DFT results

Compound & Case & Theory & Remark & ΔE$_{B}$(O 1s, initial state) with respect to the pristine-film O average [eV] & Initial-state O 1s core-level binding energy shift relative to the same atom in the defect-free structure [eV] \\
\hline
amorphous InGaZnO$_{4}$ & O atom (bonded to 2 Ga and 1 Zn; 3.93 Å from the defect) at an O vacancy holding one H (charge +1; as H on metal; the missing O was bonded to 1 Ga and 3 Zn; nearest metals Zn at 1.8 Å, Zn at 1.9 Å, Zn at 2.6 Å, Ga at 3.0 Å and In at 3.4 Å) & DFT (r2SCAN) & not checked against measurements; a learned potential made the glass; without the cell's charged background, about 0.2 eV higher per unit of positive charge; with the core hole its sign may differ & 0.26 & 0.16 \\